Calculated properties

CsMnP2S7 (C2); r2SCAN+rVV10; average Bader charge of Cs: 0.85 e; average Bader charge of Mn: 1.35 e; average Bader charge of P: 1.69 e; average Bader charge of S: -0.80 e
La$_3$Sb$_2$Se (Immm, no. 71); r2SCAN+rVV10; antimony 5p band centre (filled states only, Fermi level at zero): -2.38 eV; number of 4p electrons per selenium atom in filled states: 4.6; selenium 4p band centre (filled states only, Fermi level at zero): -4.11 eV
Au$_3$Ga (Cmcm, no. 63); r2SCAN; DOS at E$_F$: 0.23 per eV per atom
NiPt$_{12}$Cu$_6$ (R$\bar{3}$, no. 148); r2SCAN; minimum platinum–copper bond distance d$_{min}$: 2.66 Å; minimum nickel–platinum bond distance d$_{min}$: 2.71 Å
Rb2Sc2UTe6 (C2/m); r2SCAN+rVV10; enthalpy of formation: -1.34 eV/atom
CaYCuSe$_2$S (Cmcm, no. 63); HSE06; theoretical smallest direct band-gap energy E$_g$,dir: 2.29 eV; theoretical band gap including spin-orbit coupling: 1.83 eV
Y$_3$ScS$_6$ (P2$_1$/m, no. 11); r2SCAN; C44: 35.1 GPa; C55: 42.3 GPa; C66: 32.3 GPa; C15: -0.3 GPa; C25: -0.8 GPa; C35: -6.4 GPa
(C$_6$H$_8$N$_2$)(C$_6$I$_2$F$_4$) (P$\bar{1}$, no. 2); r2SCAN+rVV10; minimum carbon–hydrogen bond distance d$_{min}$: 1.08 Å; minimum carbon–nitrogen bond distance d$_{min}$: 1.33 Å; minimum carbon–fluorine bond distance d$_{min}$: 1.34 Å; d$_{NN}$(C–C): 1.39 Å; minimum carbon–iodine bond distance d$_{min}$: 2.10 Å